Calculated properties

compound & symmetry & theory & formation energy [eV per atom] \\
\hline
thallium copper sulfide TlCu$_{2}$S$_{2}$ & I4/mmm, No. 139 & HSEsol & -0.30 \\
intermetallic ScTi$_{2}$Ga$_{4}$ & I4/mmm, No. 139 & GGA-PBE & -0.52 \\